We ran vdW-DF3-opt1 on CuNb₇ in I4/mmm and found that its density of states within about 0.2 eV of the Fermi energy is 1.036 states/eV per atom. When AgAu₂In₂Pd in R3m is calculated with PBEsol, the density of states within about 0.2 eV of the Fermi energy is 0.393 states/eV per atom.